Q: What does r2SCAN give for K$_{2}$ThAu$_{2}$Te$_{4}$ (potassium thorium gold telluride) (C2/m)?
A: The m$_{h}$* (harmonic average over directions) is 0.497 m_e.

Q: What does r2SCAN+D3(BJ) give for ordered In$_{2}$S$_{1.5}$Se$_{1.5}$ (Pm)?
A: The m$_{h}$* (harmonic average over directions) is 0.635 m_e.

Q: What does PBEsol give for Al2 As3 Cd3 Ga1 Se3 (Cm)?
A: The m$_{h}$* (harmonic average over directions) is 0.153 m_e, the Voigt–Reuss–Hill shear modulus is 26.44 GPa, the E$_{VRH}$ is 69.27 GPa, the max. Γ phonon freq. (computed cell) is 336.6 cm⁻¹, the energy of mixing ΔE$_{mix}$ (reference states: CdAlAsSe and CdGaAsSe, both in space group R3m) is 1.047 meV atom⁻¹ and the isotropic Poisson ratio (VRH) is 0.310.

Q: What does rVV10 give for a sheet of Se4 Te1 Zr1 (C2/m) (N = 2 layers)?
A: The m$_{h}$* (harmonic average over directions) is 0.199 m_e.

Task: estimate the HSE06 result for Cl1 Fr2 H1 (R$\bar{3}$m) (remark: doubtful).
Answer: m$_{h}$* (harmonic average over directions) 3.306 m_e

Q: What does vdW-DF give for ordered Sr$_{0.8}$Ca$_{0.2}$O (I4/m)?
A: The m$_{h}$* (harmonic average over directions) is 0.877 m_e.

Task: estimate the LDA result for the Hf-Pt-Ga-Bi compound Hf$_{2}$Pt$_{2}$GaBi (I$\bar{4}$2d).
Answer: m$_{h}$* (harmonic average over directions) 0.359 m_e

Q: What does PBEsol give for ordered AgAlS$_{0.5}$Te$_{1.5}$ (C2)?
A: The m$_{h}$* (harmonic average over directions) is 0.265 m_e, the Voigt–Reuss–Hill shear modulus is 18.18 GPa, the E$_{VRH}$ is 49.04 GPa, the max. Γ phonon freq. (computed cell) is 390.7 cm⁻¹, the isotropic Poisson ratio (VRH) is 0.349 and the polycrystalline longitudinal elastic wave velocity v$_{l}$ is 3.876 km s⁻¹.